DFT results

BaO (Pm-3n); r2SCAN+rVV10; dNN(Ba–O): 2.57 angstrom
Ba3Bi2O (Cmcm, No. 63); r2SCAN+rVV10; C_abs/V of a small sphere in water (400–700 nm): 18 μm²/μm³; C_abs/V of a small sphere in water (700–1350 nm): 15 μm²/μm³
Ca3Zn3Ga2 (Cmcm, No. 63); r2SCAN; position of the reflectivity dip: 410 nm; R_min at the reflectivity dip: 48 %
WMoSe3S (P-6m2, No. 187); r2SCAN+rVV10; Mo-site Vzz: -6.53 ×10²¹ V/m²; asymmetry parameter of the electric field gradient at Mo: 0.00; abs(CQ) for Mo: 3.47 MHz; highest NQR transition frequency for Mo: 1.04 MHz; S-site Vzz: -5.55 ×10²¹ V/m²; asymmetry parameter of the electric field gradient at S: 0.00
Yb3Ga8 (Immm, No. 71); r2SCAN; interband contribution to ε2 at 0.5 eV: 81; interband contribution to ε2 at 0.75 eV: 49; interband contribution to ε2 at 1 eV: 28; interband contribution to ε2 at 1.25 eV: 21; interband contribution to ε2 at 1.5 eV: 21; interband contribution to ε2 at 2 eV: 24
BaMgSe2 (Pnma, No. 62); r2SCAN+rVV10; ⟨V_Bader⟩(Ba): 27.3 Å^3; ⟨V_Bader⟩(Mg): 6.6 Å^3; ⟨V_Bader⟩(Se): 39.2 Å^3
LaAs5 (P21/m); r2SCAN; stiffness coefficient c46: 1.5 GPa
Mg3Rh2Si (Fd-3m, No. 227); r2SCAN; stiffness coefficient c11: 192 GPa; stiffness coefficient c12: 74.2 GPa; stiffness coefficient c44: 57.8 GPa
LaAu3Al3 (Pmmn); r2SCAN; position of the reflectivity dip: 510 nm; R_min at the reflectivity dip: 48 %
Y2RuIr3P4 (P-4m2, No. 115); r2SCAN; Y-site Vzz: -0.35 ×10²¹ V/m²; asymmetry parameter of the electric field gradient at Y: 0.54; Ru-site Vzz: -4.92 ×10²¹ V/m²; asymmetry parameter of the electric field gradient at Ru: 0.00; abs(CQ) for Ru: 54.7 MHz; highest NQR transition frequency for Ru: 16.4 MHz
L12 NbZn3 (Pm-3m, No. 221); r2SCAN; DOS at the Fermi level: 0.32 per eV per atom
Fe2Rh5Cu (I4/mmm); r2SCAN; ⟨V_Bader⟩(Fe): 10.1 Å^3; ⟨V_Bader⟩(Rh): 15.0 Å^3; ⟨V_Bader⟩(Cu): 11.2 Å^3
Ca2MnTiO6 (I4/m, No. 87); r2SCAN+U; mean Mn spin magnetic moment including the spin polarization it induces: 3 μ_B
MgSb2Se4 (C2/m); r2SCAN+rVV10; 5s orbital population per Sb atom (occupied states): 2.0; centre of gravity of the occupied Sb 5s states with respect to the top of the valence band: -8.43 eV; 5p orbital population per Sb atom (occupied states): 2.4; 4p orbital population per Se atom (occupied states): 4.7; centre of gravity of the occupied Se 4p states with respect to the top of the valence band: -2.84 eV
LaTiSb2 (P4/nmm, No. 129); r2SCAN+rVV10; 5s orbital population per Sb atom (occupied states): 1.6; normalized first moment of the occupied Sb 5s projected density of states about EF: -9.63 eV; 5p orbital population per Sb atom (occupied states): 3.5; normalized first moment of the occupied Sb 5p projected density of states about EF: -3.00 eV
V4Cr3Al (P4/mmm, No. 123); r2SCAN; intraband plasma frequency: 3.50 eV; rms band velocity at the Fermi level: 2.80 ×10⁵ m/s; product of electrical resistivity ρ and carrier mean free path λ: 11.9 ×10⁻¹⁶ Ω m²; minimum plasma frequency: 3.41 eV; maximum plasma frequency: 3.67 eV; electrical resistivity times electron mean free path (ρ·λ) for transport along the best axis: 11.1 ×10⁻¹⁶ Ω m²
Ca2Cu2Ag (P4/mbm); r2SCAN; DOS at the Fermi level: 0.40 per eV per atom
CrNi2Ir (Pmm2, No. 25); r2SCAN; dNN(Cr–Ni): 2.46 angstrom; nearest-neighbour spacing d(Ni–Ni): 2.51 angstrom; dNN(Ni–Ir): 2.52 angstrom
TlRe6Se8Cl3 (P-1, No. 2); r2SCAN; centre of gravity of the occupied Se 4p states with respect to the top of the valence band: -2.89 eV; 3p orbital population per Cl atom (occupied states): 5.4; centre of gravity of the occupied Cl 3p states with respect to the top of the valence band: -2.77 eV
Hf4ZrMnSb2 (I4/mcm, No. 140); r2SCAN; bandgap calculated with spin–orbit coupling (SOC): 0.00 eV
C12H12Cl4Cu2N6 (C2/c, No. 15); r2SCAN+rVV10; net spin moment: 0.00 μB per atom
C18H18N2O (P-1, No. 2); r2SCAN+rVV10; mh* along a: 3.0 m_0
NaV2Br6 (C2/m, No. 12); r2SCAN+U+rVV10; hyperbolic bandwidth: 0.19 eV; mean imaginary part of the interband dielectric function from 800 to 2500 nm: 0.34
Hf2Al3Si2 (C2/m, No. 12); r2SCAN; nearest-neighbour spacing d(Si–Si): 2.34 angstrom; dNN(Al–Si): 2.52 angstrom; dNN(Hf–Si): 2.68 angstrom